Q: What does r²SCAN give for PuOs2Si2 in I4/mmm?
A: The volume per atom is 17.0 A^3/atom.

Q: What does r²SCAN give for Zn2P4O12·8H2O in P-1?
A: The electron band mass is 0.51 m_e.